When CoNiGe2 in #31 is calculated with LDA, the electronic DOS in a window of about ±0.2 eV centered on the Fermi energy is 0.414 states/eV per atom.
When the (110) face of TiCo2Mn in #225 (6.0 Å film) is calculated with LDA, the work function φ is 4.79 eV.